{"compound": "Y2Sc4InN7", "space_group": "R3m", "method": "PBEsol", "remark": "doubtful: it includes the strain energy of another functional's geometry", "formation energy from the elements [eV/atom]": -1.89}
{"compound": "MnCu2In", "space_group": "Fm-3m", "method": "PW91", "formation energy from the elements [eV/atom]": 0.07}
{"compound": "Pd3Cu3Sn2", "space_group": "Pmm2", "method": "MACE-MPA-0 (machine-learned potential)", "formation energy from the elements [eV/atom]": -0.27}
{"compound": "MoReTe4 (molybdenum rhenium telluride)", "space_group": "C2/m", "method": "optB88-vdW", "remark": "doubtful: it includes the strain energy of another functional's geometry", "formation energy from the elements [eV/atom]": 0.04}
{"compound": "BaSrHfZrO6", "space_group": "Pmmm", "method": "LDA", "remark": "doubtful: it includes the strain energy of another functional's geometry", "formation energy from the elements [eV/atom]": -3.73}
{"compound": "CaPbZr2O6", "space_group": "I-42m", "method": "revTPSS", "remark": "doubtful: it includes the strain energy of another functional's geometry", "formation energy from the elements [eV/atom]": -2.90}
{"compound": "Na12In2CuAgO8", "space_group": "Amm2", "method": "PBE", "formation energy from the elements [eV/atom]": -1.05}
{"compound": "Li4AuCuSb2 (lithium gold copper antimonide)", "space_group": "R3m", "method": "PBEsol", "formation energy from the elements [eV/atom]": -0.49}